DFT results

With rev-vdW-DF2//r2SCAN+rVV10, we obtain for the reaction [C6H17N2Si]* + Ru(PhEt)(Et-chd) → [C6H17N2Si]Ru(PhEt)* + Et-chd (Ru(PhEt)(Et-chd) = (1-ethyl-1,4-cyclohexadiene)(ethylbenzene)ruthenium) at a full inhibitor layer of bis(dimethylamino)dimethylsilane (bound by SiMe2(NMe2)2 → SiC6H17N2* + ½ H2; 1.9 per nm²) on clean ruthenium (0001) surface (A = 1.57 nm² per cell) (remark: not checked against measurements; the separated products may be too high) an overall reaction energy, separated reactants to separated products of 1.88 eV.

Calculations on the reaction MoH2Cp2* + O* → MoH2(Cp)* + cyclo[CH(O)CHCHCHCH]* on Mo(321) with r2SCAN+rVV10//rev-vdW-DF2 (remark: this method puts whole depositions too far uphill) yield an energy change of the surface reaction, each species adsorbed on its own of 0.16 eV.